{"compound": "wurtzite AlN", "space_group": "P63mc", "system": "Ti on Al's site, charge 0, spin 1/2, about Cs symmetry, nucleus: Al with 4 N at 1.88 to 1.90 Å, 3.16 Å from the atom with the most spin, mean of 2 alike", "method": "DD-PBE0 on HSE06 geometries", "quadrupole coupling eQVzz/h of ²⁷Al [MHz]": 2.18, "net spin on the atom (in its Voronoi cell) [electrons]": 0.006}
{"compound": "alpha-alumina", "space_group": "R-3c, rhombohedral", "system": "rhodium dopant on an aluminum site, charge -3, spin 1/2, about C1 symmetry, nucleus: Al with 3 O at 1.78 Å, 2.29 Å from the atom with the most spin", "method": "HSE06", "remark": "this charge is never the stable one", "quadrupole coupling eQVzz/h of ²⁷Al [MHz]": 5.98, "field-gradient asymmetry η": 0.20, "net spin on the atom (in its Voronoi cell) [electrons]": -0.026, "net s spin on the atom (in its PAW sphere) [electrons]": -0.006, "net p spin on the atom (in its PAW sphere) [electrons]": -0.007, "net d spin on the atom (in its PAW sphere) [electrons]": -0.003}